| compound | system | theory | remark | Bader charge of the reacting Mo atom at the transition state [e] | Bader charge of the reacting Cl atom at the transition state [e] |
|---|---|---|---|---|---|
| OH-terminated α-cristobalite SiO2(101), 4.9 single SiOH/nm² | reaction O-MoCl4* + H2O2 → O-MoCl3(OOH)* + HCl (co-reactant's ligand exchange; following O-H* + MoCl5 → O-MoCl4* + HCl; the grafted Mo is bonded to one O of the surface), 1.63 nm² simulation cell | r2SCAN+rVV10 | the saddle may be that of another motion | 2.30 | -0.28 |